DFT results

PBEsol predicts that MoAl (space group Fd-3m) has a density of states within about 0.2 eV of the Fermi level of 0.279 states/eV per atom, a Drude plasma energy (mean over directions) of 3.572 eV and a resistivity times mean free path, ρλ (mean over directions) of 21.20 10⁻¹⁶ Ω m². optB88-vdW predicts that GeSiCSn (space group P3m1) has a density of states within about 0.2 eV of the Fermi level of 0.053 states/eV per atom. AM05 predicts that ScAg2Al3 (space group P6/mmm) (lattice parameters set to ScCu2Al3 values) has a density of states within about 0.2 eV of the Fermi level of 0.274 states/eV per atom. HSE06 predicts that LaAgZnIn (space group F-43m) has a density of states within about 0.2 eV of the Fermi level of 0.314 states/eV per atom and a mean Fermi velocity of 9.373 10⁵ m/s.